Sc2RuZn intermetallic [Fm-3m]; r2SCAN meta-GGA; first-neighbor distance r(Sc–Ru): 2.82 Å; first-neighbor distance r(Sc–Zn): 2.82 Å
BrCl6K2Nb [P1]; r²SCAN+rVV10; first-neighbor distance r(Nb–Cl): 2.31 Å; first-neighbor distance r(K–Br): 3.10 Å; first-neighbor distance r(K–Cl): 3.15 Å
Tl3Cu3Ta2S8 [C2]; r²SCAN+rVV10; first-neighbor distance r(Ta–S): 2.27 Å; first-neighbor distance r(Cu–S): 2.31 Å; first-neighbor distance r(Tl–S): 3.07 Å
sodium lead chloride Na2PbCl6 [R-3]; r²SCAN+rVV10; first-neighbor distance r(Pb–Cl): 2.55 Å; first-neighbor distance r(Na–Cl): 2.78 Å
Tl4MnBr6 [P4/mnc]; r²SCAN+U+rVV10; first-neighbor distance r(Mn–Br): 2.63 Å; first-neighbor distance r(Tl–Br): 3.23 Å
HfZr3Ru4 intermetallic [Pmmm]; r2SCAN meta-GGA; first-neighbor distance r(Hf–Ru): 2.80 Å; first-neighbor distance r(Zr–Ru): 2.81 Å
MnSb2Se6Tl3 [C2/m]; r²SCAN+rVV10; first-neighbor distance r(Mn–Se): 2.69 Å; first-neighbor distance r(Sb–Se): 2.86 Å; first-neighbor distance r(Tl–Se): 3.15 Å
Nb8RhSb4Si2 [I-42m]; r2SCAN meta-GGA; NN Si–Si separation: 2.49 Å; first-neighbor distance r(Rh–Sb): 2.59 Å; first-neighbor distance r(Nb–Si): 2.62 Å